Computed values

VTaSi₂ (space group Pmmm), at 20 GPa
functional: LDA
maximum first-shell bond length around vanadium: 2.799 angstrom
volumetric strain: -8.488 %

TaVO₅ (space group P2₁/m), +2% (100) biaxial strain
functional: PBE
maximum first-shell bond length around vanadium: 2.037 angstrom
lattice strain perpendicular to the (100) planes: -1.345 %